Computed values

Bi2Ti3VZr3 (#189)
functional: PET-OMat-S (machine-learned potential)
modulus of rigidity (Hill average): 38.68 GPa
Hill-averaged Young's modulus: 101.8 GPa
stiffness matrix element C11: 138.2 GPa
stiffness matrix element C12: 72.11 GPa
stiffness matrix element C13: 77.40 GPa
stiffness matrix element C33: 107.8 GPa

Co2CuHf2 (#127), on the lattice of Hf2Co2Au
functional: PET-OMat-S (machine-learned potential)
modulus of rigidity (Hill average): 36.51 GPa
Hill-averaged Young's modulus: 99.52 GPa
stiffness matrix element C11: 148.7 GPa
stiffness matrix element C12: 92.45 GPa
stiffness matrix element C13: 114.5 GPa
stiffness matrix element C33: 159.0 GPa

S2Sc2Se (#166)
functional: PET-OMat-S+D3(BJ) (machine-learned potential)
modulus of rigidity (Hill average): 24.33 GPa
Hill-averaged Young's modulus: 61.24 GPa
stiffness matrix element C11: 115.4 GPa
stiffness matrix element C12: 33.79 GPa
stiffness matrix element C13: 15.55 GPa
stiffness matrix element C33: 53.11 GPa

Fe6CoRh (P-4m2)
functional: MACE-MPA-0 (machine-learned potential)
modulus of rigidity (Hill average): 79.52 GPa
Hill-averaged Young's modulus: 206.2 GPa
stiffness matrix element C11: 335.6 GPa
stiffness matrix element C12: 88.15 GPa
stiffness matrix element C13: 86.61 GPa
stiffness matrix element C33: 328.0 GPa